## NbWSTe3 (space group P3m1), neutral W vacancy, 24-atom cell, from the pure elements
PET-OMAD-S (machine-learned potential) results
remark: doubtful: it includes the strain energy of another functional's geometry
ΔEf: 2.75 eV

## (0001)-oriented C40 Ge2Ta surface, 6.8 Å thick layer
DFT-PBE results
near-Fermi-level density of states (DOS, window half-width ≈ 0.2 eV): 0.950 states/eV per atom